Simulation summary

Q: What does RPBE//rev-vdW-DF2 give for the reaction HF* → F* + H* on Mo(110) precovered with 11.6 C per nm² (1.12 nm² cell) (remark: the surface itself rearranges; the layer rearranges into a lower form than its reference; the layer has a lower arrangement that the search missed; counts from the reactant's rearranged layer; the search may have missed a lower arrangement of the layer; may include a further rebuilding of the surface)?
A: The reverse activation barrier from the separately adsorbed products is 2.27 eV.

Q: What does optB88-vdW//rev-vdW-DF2 give for the reaction SiCl* + H* → HCl* + Si* on Co/Si-terminated CoSi(100) precovered with 16.2 Si per nm² (simulation cell of 1.17 nm² in the surface plane) (remark: the same calculation in rev-vdW-DF2 missed its lab check on clean surfaces' barriers; the surface itself rearranges; the layer rearranges into a lower form than its reference; the barrier may be far too high, as the path may not begin at the reactant's lowest pose; the layer is metastable)?
A: The reverse activation barrier from the separately adsorbed products is 1.16 eV.